Computed values

single Ge adatom on the Zr(0001) surface
functional: GGA-PBEsol
closest Zr separation at the energetically most favourable adsorption site: 2.63 Å
height above the topmost atom of the clean surface at the most stable adsorption site: 1.61 Å
adatom local spin magnetic moment, magnitude, by Hirshfeld analysis at the energetically most favourable site: 0.00 μ_B